According to revPBE, InNa3O2 (Pmmm) has a density of states within about 0.4 eV of the Fermi level of 0.258 states/eV per atom.